[DFT-HSE06] Al8SbAs7 (space group F-43m), Pb on Al's site, an ordered alloy, on the 16e site with 4 As neighbours at a mean 2.48 Å: distance from the Pb atom to its nearest neighbour, As (charge +1) = 2.67 Å, displacement of the Pb atom from the lattice site (charge +1) = 0.05 Å, distance from the Pb atom to its nearest neighbour, As (charge 0) = 2.75 Å, displacement of the Pb atom from the lattice site (charge 0) = 0.03 Å, distance from the Pb atom to its nearest neighbour, As (charge -1) = 2.81 Å, displacement of the Pb atom from the lattice site (charge -1) = 0.38 Å